First-principles data

formula; space group; system; theory; formation energy [eV per atom]
BaCoC2O6; R-3m; spins ferromagnetic; DFT-PBEsol; -1.71